Simulation summary

compound  space group  functional  theoretical VBM–CBM gap [eV]
InCu2SnBi  C2/m, monoclinic  hybrid DFT (HSE06)  0.0